Formula & Symmetry & System & Functional & Result & expt. \\
\hline
ordered In0.5Ga0.25Al0.25O & No. 82 & - & hybrid DFT (HSE06) & ρ_calc 5.243 g cm⁻³; mean distance to the closest neighbouring atom 2.030 Å; cell parameter a 5.527 Å; unit-cell edge length c 8.093 Å; O-site bond length averaged over the 2 nearest neighbours 1.803 Å & - \\
In2AlGaS4 & C2 & C2 order with 33% unlike pairs & DFT (r2SCAN) & ρ_calc 3.808 g cm⁻³; mean distance to the closest neighbouring atom 2.437 Å; cell parameter a 19.38 Å; lattice constant b 8.273 Å; unit-cell edge length c 8.090 Å; β (conventional cell) 113.5 degrees & - \\
intermetallic TiOsPb & No. 63 & - & DFT (PBEsol) & ρ_calc 14.23 g cm⁻³; mean distance to the closest neighbouring atom 2.714 Å; cell parameter a 4.640 Å; lattice constant b 8.051 Å; unit-cell edge length c 5.563 Å; Os-site bond length averaged over the 11 nearest neighbours 2.885 Å & - \\
Ag3AsO4 & P-43n & -1% biaxial strain in the (001) plane & DFT (r2SCAN) & ρ_calc 6.666 g cm⁻³; mean distance to the closest neighbouring atom 1.950 Å; minimum first-shell coordination distance d_min of O 1.710 Å; maximum first-shell bond length around oxygen 1.710 Å; out-of-plane strain ε_⊥ for the (001) orientation 1.359 % & unstrained Ag3AsO4 (P-43n): density = 6.657 g/cm³ \\